formula & space group & functional & remark & enthalpy of formation [eV atom⁻¹] & measured \\
\hline
Rb2TiF5 & Immm & optB88-vdW & doubtful: it includes the strain energy of another functional's geometry & -3.44 & - \\
Si3Ge2Sn & I-4m2 & DFT-LDA & - & 0.07 & - \\
Ba6GaBiSb & P-6 & DFT-LDA & doubtful: it includes the strain energy of another functional's geometry & -0.73 & - \\
Ni2SeS3 & P-3m1 & DFT-LDA & doubtful: it includes the strain energy of another functional's geometry & -0.42 & - \\
Ba4Zn2In & R-3m & BEEF-vdW & doubtful: it includes the strain energy of another functional's geometry & -0.24 & - \\
HfZr2TiS2O6 & C2 & hybrid DFT (HSE06) & - & -2.81 & - \\
Mo4Se3Te5 & Cm & rev-vdW-DF2 & - & -0.37 & - \\
AuSnBi & F-43m & vdW-DF3-opt2 & doubtful: it includes the strain energy of another functional's geometry & -0.05 & - \\
TiMo2NbTe3Se5 & Pm & optB88-vdW & doubtful: it includes the strain energy of another functional's geometry & -0.62 & - \\
Cd5SSe4 & I-4m2 & r²SCAN+rVV10 & - & -0.74 & - \\
zirconium titanate & P-421m & rSCAN & doubtful: it includes the strain energy of another functional's geometry & -3.49 & ZrTiO4 (Pbcn): formation enthalpy = -2024.1 kJ/mol (298 K) \\
Ni4Cu3Al & I4/mmm & N12 & doubtful: it includes the strain energy of another functional's geometry & -0.20 & - \\